{"compound": "GeAs2Te4", "space_group": "R-3m, No. 166", "system": "substitutional I impurity at the Te site (6-fold site), 1 in 16", "method": "HSE06 hybrid DFT", "calculated widest DOS gap near the Fermi level E_F [eV]": 0.586, "calculated energy of the lowest unoccupied state relative to the highest occupied state [eV]": 0.000}
{"compound": "CdSiN2", "space_group": "Pna21", "system": "C substituting for N (site 2 of 2), 1 in 16", "method": "HISS", "remark": "doubtful", "calculated widest DOS gap near the Fermi level E_F [eV]": 1.836}
{"compound": "SrGe2O5", "space_group": "P-1", "system": "Sb substituting for Ge (site 1 of 3), 1 in 8", "method": "HSE06 hybrid DFT", "calculated widest DOS gap near the Fermi level E_F [eV]": 3.312, "calculated energy of the lowest unoccupied state relative to the highest occupied state [eV]": 0.000}
{"compound": "YAgS2", "space_group": "P3m1", "system": "neutral S-on-Ag antisite, 36-atom cell", "method": "HSE06 hybrid DFT", "remark": "doubtful: a label or description may not fit the structure that was computed", "calculated widest DOS gap near the Fermi level E_F [eV]": 2.498, "calculated energy of the lowest unoccupied state relative to the highest occupied state [eV]": 0.398, "net magnetic moment of the simulation cell (spin only) [Bohr magnetons]": 1, "largest single-site spin moment (m_max) [Bohr magnetons]": 0.209}